{"compound": "monoclinic HfO₂", "space_group": "#14", "system": "W_Hf-S_O associate, charge 0, spin 1, on the O site with 3 Hf at a mean 2.08 Å, about C1 symmetry, nucleus: Hf with 7 O at 2.04 to 2.26 Å, 3.35 Å from the atom with the most spin", "method": "r2SCAN on HSE06 geometries", "remark": "hardly checked against measurements for such a metal; the isotropic part lacks core polarization", "Hf-177 isotropic HFCC [MHz]": 5.15, "¹⁷⁷Hf dipolar HFC A_dip (A∥ = A_iso + 2A_dip) [MHz]": 0.21}